tetragonal GeSi7C8 [P-4m2], temperature: 300, carriers: electrons, doping: 19 | r2SCAN's bands with HSE06's correction to the gap (without spin-orbit coupling) | computed E_CBM − E_VBM of the bands used 2.27 eV